First-principles data

monoclinic zirconium dioxide (P2_1/c), substitutional sulfur impurity at the oxygen site (S_{O}), charge +1, spin 1/2, on the O site with 3 Zr at a mean 2.09 Å, about C1 symmetry, nucleus: Zr with 6 O at 2.06 to 2.27 Å and 1 S at 2.45 Å, 2.45 Å from the atom with the most spin by PBEsol on HSE06 geometries (remark: this charge is never the stable one; the isotropic part is numerically unsure by about 3 MHz; the isotropic part lacks core polarization) -> ⁹¹Zr Fermi contact term A_iso -5.76 MHz